Simulation summary

* AlTa₃C₂ MAX phase, at 8 GPa: TM calculated energy gap 0.00 eV
* RbGaGe [P63/mmc]: HSE06 calculated direct band gap 0.760 eV
* Li2MgBrCl3 [Amm2]: r²SCAN atomic volume 20.5 A^3/atom
* GaSc2BP4 [Pm]: PBEsol atomic volume 16.6 A^3/atom
* chalcopyrite zinc germanium nitride, +0.5% biaxial strain in the (001) plane: r²SCAN lattice strain perpendicular to the (001) planes -0.563 %
* Sb2SnSe5 [P1]: evGW@r2SCAN calculated energy gap 2.61 eV
* KPH₂ [Imm2, #44]: LDA hole effective mass (harmonic mean over directions) 0.606 mₑ
* SrVF6 [R-3m], +1% biaxial strain in the (11-20) plane: HSE06 lowest zone-center optical phonon frequency (negative if imaginary) 19.53 cm-1
* V₂HfSrO₈ [C2/m, #12]: r²SCAN (remark: without LO-TO splitting) highest phonon wavenumber at q = 0 (without LO–TO splitting) 973 cm-1
* ordered Cd₀.₅Hg₀.₂₅Zn₀.₂₅Te [Pmm2, #25]: LDA lowest zone-center optical phonon frequency (negative if imaginary) 23.91 cm-1
* T-yttrium niobate: r²SCAN static εr 18.6
* BiTaO₅ [P4/n, #85]: r²SCAN ΔHf -1.79 eV/atom